DFT results

compound  space group  theory  remark  formation energy from the elements [eV atom⁻¹]
cubic YAgCuPb  F-43m  HSE06  doubtful: it includes the strain energy of another functional's geometry  -0.27
orthorhombic K2SI3Br3  Fmm2  SCAN  -  -0.91